[PET-OMat-S (machine-learned potential)] ScV3O6 (space group R3): transverse wave speed cT in a polycrystalline solid = 3.864 km/s, Debye temperature ΘD from the average sound velocity = 580.7 K
[PET-OMat-S (machine-learned potential)] TaV2Ni (space group Ama2): transverse wave speed cT in a polycrystalline solid = 2.915 km/s, Debye temperature ΘD from the average sound velocity = 402.4 K